{"compound": "4H-carborundum", "space_group": "P63mc, no. 186", "system": "substitutional N on the C site paired with substitutional O on the C site (NC–OC), h and k C sites, moment 0 μB for q = +1 and 1 μB for q = 0, metastable structure for q = +1", "method": "HISS", "remark": "one charge is never the lowest (negative U); other motions may carry the capture; one vibration describes it poorly; from an extrapolated curve; such barriers missed their lab check, and real ones can be far lower", "hole capture barrier from Marcus theory (initial charge state 0) [eV]": 1.05}
{"compound": "ZB indium monophosphide", "system": "substitutional Os on the In site (OsIn), net magnetization 0 μB (q = +1), 1 μB (q = 0)", "method": "HISS", "remark": "such barriers missed their lab check, and real ones can be far lower", "nonradiative electron capture barrier in the Marcus approximation, charge state +1 before capture [eV]": 0.21, "classical hole capture barrier at charge 0 from the configuration coordinate diagram [eV]": 1.15, "hole capture barrier from Marcus theory (initial charge state 0) [eV]": 0.99}
{"compound": "monoclinic HfO2", "space_group": "P21/c", "system": "Ti on Hf's site next to interstitial N, net spin 0 μB at charge +3 and 1 μB at charge +2, in a metastable form at charge +3", "method": "r²SCAN", "remark": "such barriers missed their lab check, and real ones can be far lower", "nonradiative electron capture barrier in the Marcus approximation, charge state +3 before capture [eV]": 1.75}
{"compound": "alpha-quartz silicon(IV) oxide", "system": "substitutional Mg on the Si site paired with a Li interstitial (Mg_Si–Li_i), net magnetization 1 μB (q = 0), 0 μB (q = -1)", "method": "r²SCAN", "remark": "the carrier changes its orbital on the way; such barriers missed their lab check, and real ones can be far lower", "hole capture barrier from Marcus theory (initial charge state -1) [eV]": 0.13}